Calculated properties

When LaCuMgSe<sub>3</sub> [P2<sub>1</sub>/m] is calculated with r2SCAN meta-GGA, the avg. Bader charge (La) is 1.83 e, the avg. Bader charge (Cu) is 0.29 e, the avg. Bader charge (Mg) is 1.69 e and the avg. Bader charge (Se) is -1.27 e.
We ran r2SCAN+rVV10 on CsGaCl<sub>4</sub> [Pnma] and found that its avg. Bader charge (Cs) is 0.90 e, its avg. Bader charge (Ga) is 1.65 e and its avg. Bader charge (Cl) is -0.64 e.
When BaYPdS3 [Cmcm] is calculated with r2SCAN meta-GGA, the avg. Bader charge (Ba) is 1.48 e, the avg. Bader charge (Y) is 1.99 e, the avg. Bader charge (Pd) is 0.03 e and the avg. Bader charge (S) is -1.16 e.
We ran r2SCAN meta-GGA on Cr3CP [Cmcm] and found that its avg. Bader charge (Cr) is 0.98 e, its avg. Bader charge (C) is -1.62 e and its avg. Bader charge (P) is -1.32 e.
We ran r2SCAN meta-GGA on Li<sub>2</sub>Ac<sub>3</sub>Tl<sub>4</sub> [C2/m] and found that its avg. Bader charge (Li) is 0.84 e, its avg. Bader charge (Ac) is 1.41 e and its avg. Bader charge (Tl) is -1.48 e.
We ran r2SCAN meta-GGA on HoN [Fm-3m] and found that its avg. Bader charge (Ho) is 1.90 e and its avg. Bader charge (N) is -1.90 e.
We ran r2SCAN meta-GGA on CaCdF4 [P4/mmm] and found that its avg. Bader charge (Ca) is 1.69 e, its avg. Bader charge (Cd) is 1.53 e and its avg. Bader charge (F) is -0.81 e.
When Ba<sub>2</sub>Au<sub>3</sub>Si [Pmm2] is calculated with r2SCAN meta-GGA, the avg. Bader charge (Ba) is 1.35 e, the avg. Bader charge (Au) is -0.89 e and the avg. Bader charge (Si) is -0.03 e.
When Zr<sub>3</sub>Si<sub>2</sub> [P4/mbm] is calculated with r2SCAN meta-GGA, the avg. Bader charge (Zr) is 1.11 e and the avg. Bader charge (Si) is -1.67 e.
We ran r2SCAN meta-GGA on RhIr<sub>2</sub>Pt<sub>6</sub> [Fmmm] and found that its avg. Bader charge (Rh) is 0.27 e, its avg. Bader charge (Ir) is 0.13 e and its avg. Bader charge (Pt) is -0.09 e.
When Sr<sub>3</sub>Pd<sub>2</sub>Cu<sub>2</sub>Ge<sub>4</sub> [Immm] is calculated with r2SCAN meta-GGA, the avg. Bader charge (Sr) is 1.40 e, the avg. Bader charge (Pd) is -0.60 e, the avg. Bader charge (Cu) is -0.43 e and the avg. Bader charge (Ge) is -0.53 e.
When Ca<sub>4</sub>Mg<sub>2</sub>Ag<sub>5</sub> [Ibam] is calculated with r2SCAN meta-GGA, the avg. Bader charge (Ca) is 1.33 e, the avg. Bader charge (Mg) is 1.33 e and the avg. Bader charge (Ag) is -1.59 e.
When KCuUTe3 [Cmcm] is calculated with r2SCAN+rVV10, the avg. Bader charge (K) is 0.81 e, the avg. Bader charge (Cu) is 0.15 e, the avg. Bader charge (U) is 1.77 e and the avg. Bader charge (Te) is -0.91 e.
We ran r2SCAN meta-GGA on Ca<sub>3</sub>Pd<sub>6</sub>Sn<sub>5</sub> [Pmmn] and found that its avg. Bader charge (Ca) is 1.41 e, its avg. Bader charge (Pd) is -0.79 e and its avg. Bader charge (Sn) is 0.10 e.
When AuIn<sub>5</sub>Te<sub>8</sub> [C2] is calculated with r2SCAN+rVV10, the avg. Bader charge (Au) is -0.27 e, the avg. Bader charge (In) is 0.79 e and the avg. Bader charge (Te) is -0.46 e.
When Sc<sub>4</sub>NTe<sub>3</sub> [Cmmm] is calculated with r2SCAN meta-GGA, the avg. Bader charge (Sc) is 1.54 e, the avg. Bader charge (N) is -2.11 e and the avg. Bader charge (Te) is -1.35 e.
When NiCoFeF<sub>6</sub> [P4<sub>2</sub>nm] is calculated with r2SCAN+U, the avg. Bader charge (Ni) is 1.51 e, the avg. Bader charge (Co) is 1.56 e, the avg. Bader charge (Fe) is 1.61 e and the avg. Bader charge (F) is -0.78 e.
We ran r2SCAN meta-GGA on FrCu(SO<sub>4</sub>)<sub>2</sub> [P-1] and found that its avg. Bader charge (Fr) is 0.95 e, its avg. Bader charge (Cu) is 1.40 e, its avg. Bader charge (S) is 4.05 e and its avg. Bader charge (O) is -1.31 e.
We ran r2SCAN+U on SrFe<sub>2</sub>O<sub>4</sub> [P2<sub>1</sub>/m] and found that its avg. Bader charge (Sr) is 1.60 e, its avg. Bader charge (Fe) is 1.88 e and its avg. Bader charge (O) is -1.34 e.
When Ca<sub>2</sub>Zn<sub>4</sub>AlSi<sub>3</sub> [P-4m2] is calculated with r2SCAN meta-GGA, the avg. Bader charge (Ca) is 1.39 e, the avg. Bader charge (Zn) is -0.30 e, the avg. Bader charge (Al) is 0.97 e and the avg. Bader charge (Si) is -0.85 e.
We ran r2SCAN meta-GGA on BaMgAuZn2 [Imm2] and found that its avg. Bader charge (Ba) is 1.23 e, its avg. Bader charge (Mg) is 1.39 e, its avg. Bader charge (Au) is -1.52 e and its avg. Bader charge (Zn) is -0.55 e.
We ran r2SCAN meta-GGA on Tl<sub>3</sub>AcOs<sub>2</sub>O<sub>9</sub> [P-3m1] and found that its avg. Bader charge (Tl) is 0.81 e, its avg. Bader charge (Ac) is 2.29 e, its avg. Bader charge (Os) is 2.50 e and its avg. Bader charge (O) is -1.08 e.
When Sr<sub>4</sub>PdGa [C2/c] is calculated with r2SCAN meta-GGA, the avg. Bader charge (Sr) is 1.12 e, the avg. Bader charge (Pd) is -1.93 e and the avg. Bader charge (Ga) is -2.55 e.
We ran r2SCAN meta-GGA on Co6NiPt5 [Immm] and found that its avg. Bader charge (Co) is 0.51 e, its avg. Bader charge (Ni) is 0.10 e and its avg. Bader charge (Pt) is -0.63 e.